## I4/mmm Pt2Si(112) under a thin melt-quenched SiO2 layer, layer of 40 atoms per nm², mean of 2 samples, 137 Å² surface cell
DFT (r2SCAN) results
remark: a learned potential made the layer
average Pt–Si bond length between deposited atoms and the substrate: 2.35 Å
average Si–O bond length between deposited atoms and the substrate: 1.65 Å